{"compound": "an extra C atom in amorphous Ti42Si8N50", "system": "mean over cells", "method": "r²SCAN on a learned potential's geometries", "remark": "a learned potential made the glass", "mean hop length along the easiest endless path [Å]": 1.2}